Computed values

Within DFT-HSE06, La3Ru2Sn3 (#12) is found to have a ΘD (elastic) of 238.4 K. Within DFT-PBEsol, Zr2Cu3AgSn4 (#21) is found to have a N(E) within ~0.2 eV of EF of 0.430 states/eV per atom. Within rVV10, C6H6ClNO (#4) is found to have an atomic volume of 10.0 Å^3/atom. Within PET-OMat-S (machine-learned potential), Sc2FeGaC (#123) is found to have an elastic stiffness c44 of 64.53 GPa, a νH of 0.246, a longitudinal sound velocity vl (polycrystalline) of 6.682 km/s, a transverse sound velocity vt of the polycrystalline aggregate of 3.879 km/s and a ΘD (elastic) of 518.3 K. Within DFT-PBEsol, WCo3 (#166) is found to have a net magnetic moment μ of 0.15 μB per atom. Within BLYP+SOC, CrPt6Sn (#123) is found to have a net magnetic moment μ of 0.36 μB per atom. Within PET-OMAD-S (machine-learned potential), LiAg3C4N4S4 (#1) is found to have a VRH shear modulus G of 9.50 GPa, a polycrystalline Young's modulus (Hill) of 24.92 GPa, a νH of 0.311, a longitudinal sound velocity vl (polycrystalline) of 3.223 km/s, a transverse sound velocity vt of the polycrystalline aggregate of 1.686 km/s and a ΘD (elastic) of 216.4 K. Within DFT-r2SCAN, La2AgGa (#225) (on the lattice of La2AgSi) is found to have a mean nearest-neighbour distance of 3.260 Å and a mean distance d_avg of the 8 nearest atoms from the Ga site of 3.260 Å. Ag2MgGeS4 (#121) was studied in DFT-PBEsol, where its calculated lowest direct bandgap equals 1.265 eV. Sc2MnCo3 (P-3m1) (on the lattice of Sc2MnRh3) was studied in DFT-PBEsol, where its N(E) within ~0.2 eV of EF equals 0.627 states/eV per atom, its spin polarization P close to the Fermi level equals 2.02 % and its largest on-site spin moment equals 3.264 μB. Within TM, Cu2SnTe3 (#44) (+0.5% biaxial strain in the (010) plane) is found to have a N(E) within ~0.2 eV of EF of 0.116 states/eV per atom. BaFeSeO6 (#149) was studied in rSCAN, where its largest on-site spin moment equals 1.789 μB.